Computed values

Crystal; Method; Remark; Result
P31c Si3N4(10-10) on I4/mmm Na4OI2(001); r2SCAN+rVV10 with HSE06 band edges; -; "valence offset (film less substrate) -0.29 eV; conduction offset (film less substrate) 2.13 eV"
C2/m Zn2V2O7 (111) covered by P42/mnm TiO2 (100); r2SCAN+rVV10; -; "work of separation 1.22 J/m²; shortest distance across 1.96 Å; interface dipole 0.44 eV"
interface between WP2 and 6H-SiC (0001); r²SCAN; -; interface energy 1.49 J/m²
I-42d CuAlSe2 (110) covered by P-4m2 InGaSb2 (100) [zincblende (110)]; r2SCAN+rVV10; -; "work of separation 0.46 J/m²; shortest distance across 2.55 Å; interface dipole -0.40 eV"
NiAs on 3C-SiC(001); r2SCAN with HSE06 band edges; this method failed its lab check; "electron barrier 0.69 eV; hole barrier 1.53 eV"
interface between TiAl and AlN (0001); r2SCAN with HSE06 band edges; this method failed its lab check; "electron barrier 3.07 eV; hole barrier 2.54 eV"
interface between VPd3 and InP (110); r2SCAN with HSE06 band edges; this method failed its lab check; "electron barrier 0.43 eV; hole barrier 0.91 eV"
Sn(100) on PtSi(111) (MnP structure); r2SCAN+rVV10; -; "work of separation 1.68 J/m²; work of adhesion (at most twice the metal's surface energy) 1.19 J/m²; contact angle 0 degrees; spacing 1.79 Å"
a-Al0.9La0.1O1.5 on a single-layer MoTe2 substrate; dielectric-dependent PBE0; "a learned potential made the glass; this method failed its lab check"; calculated insulator gap 7.063 eV
C2/c Y2SiO5 (20-1) covered by I4/mcm TiSb2 (101); r2SCAN+rVV10 with HSE06 band edges; this method failed a lab check: a barrier's change between two metals on one substrate; "electron barrier 2.48 eV; hole barrier 4.08 eV"
interface between Er5Si3 and Si (100), with segregated Sr; r2SCAN with HSE06 band edges; "this method failed its lab check; 4f levels left out"; "electron barrier 0.36 eV; hole barrier 0.76 eV"
P21/c GeS2 (001) covered by C2/m Nb6C5 (110); r2SCAN+rVV10 with HSE06 band edges; this method failed a lab check: a barrier's change between two metals on one substrate; "electron barrier 1.62 eV; hole barrier 1.84 eV"
I41/a SrWO4 (001) covered by Pm-3m MgAu (111); r2SCAN+rVV10; -; "shortest distance across 1.96 Å; interface dipole 0.22 eV"
AlP/AlAs heterojunction, pseudomorphic on AlP(110); HSE06+SOC; -; "electron barrier from the first layer into the second -0.038 eV; hole barrier from the first layer into the second -0.818 eV; calculated first layer's gap 2.250 eV; calculated second layer's gap 1.394 eV"
P-43m Cu3NbSe4 (110) covered by F-43m NiMnSb (110); r2SCAN+rVV10; -; "shortest distance across 2.32 Å; interface dipole -1.17 eV"
interface between TiNi2Ga and GaAs (100); r2SCAN with HSE06 band edges; this method failed its lab check; "electron barrier 0.31 eV; hole barrier 0.91 eV"
P63mc ZnO (10-10)/I41/amd YVO4 (110) stack; r2SCAN+rVV10 with HSE06 band edges; -; "valence offset (film less substrate) 1.05 eV; conduction offset (film less substrate) -0.88 eV"
1L-Sb2Te2Se/1L-HfS3; r2SCAN+rVV10; -; "binding energy 15.78 meV/Å²; spacing 3.537 Å; interface dipole -0.009 eV"
Fm-3m BaO (100) covered by Pnma NiGe (001); r2SCAN+rVV10; this method failed a lab check: work of separation; work of separation 0.97 J/m²
interface between ZrH and 3C-SiC (100); r2SCAN with HSE06 band edges; this method failed its lab check; "electron barrier 0.32 eV; hole barrier 1.90 eV"
Pd (111) in contact with rock salt-structured TaN (001); r2SCAN+rVV10; -; spacing 2.14 Å
I41/a SrMoO4 (001) covered by P6/mmm ScB2 (11-20); r2SCAN+rVV10 with HSE06 band edges; this method failed a lab check: a barrier's change between two metals on one substrate; "electron barrier 0.34 eV; hole barrier 4.84 eV"
interface between ScSi and Si (110), with segregated B; r²SCAN; -; interface energy 1.03 J/m²
I41/amd ZrSiO4 (110) covered by Pm-3m TmAu (110); r2SCAN+rVV10; this method failed a lab check: work of separation; work of separation 1.42 J/m²
BiAl0.5Sc0.5O3/AgNbO3 on BiAl0.5Sc0.5O3(001); a dielectric-dependent hybrid+SOC; this method failed a lab check: barrier for electrons; electron barrier from the first layer into the second -1.041 eV
Ga0.375Al0.625Sb/Ga0.6875Al0.3125Sb heterojunction, pseudomorphic on GaSb(001); HSE06+SOC; -; "electron barrier from the first layer into the second -0.181 eV; hole barrier from the first layer into the second -0.137 eV; calculated first layer's gap 1.302 eV; calculated second layer's gap 0.984 eV"
P21/m ZrTe3(001) on R-3c AlF3(11-20); r2SCAN+rVV10; this method failed a lab check: work of separation; work of separation 0.23 J/m²
interface between VNi3 and AlGaAs2 (001); r2SCAN with HSE06 band edges; this method failed its lab check; "electron barrier 1.03 eV; hole barrier 0.71 eV"
P312 SrGeTeO6 (11-22) covered by P63/mmc C (0001); r2SCAN+rVV10 with HSE06 band edges; this method failed a lab check: a barrier's change between two metals on one substrate; "electron barrier 1.29 eV; hole barrier 3.96 eV"
Fd-3m C (110) covered by C2/m Ga4GeO8 (001); r2SCAN+rVV10; -; shortest distance across 1.38 Å
AlAs0.5P0.125Sb0.375/Ga0.75In0.25As heterojunction, pseudomorphic on Ga0.75In0.25As(001); HSE06+SOC; -; "electron barrier from the first layer into the second -0.528 eV; hole barrier from the first layer into the second -0.031 eV; calculated first layer's gap 1.441 eV; calculated second layer's gap 0.883 eV"
R-3m Ba3V2O8 (0001)/Fm-3m CaF2 (111) stack; r2SCAN+rVV10 with HSE06 band edges; -; "valence offset (film less substrate) 2.65 eV; conduction offset (film less substrate) -1.50 eV"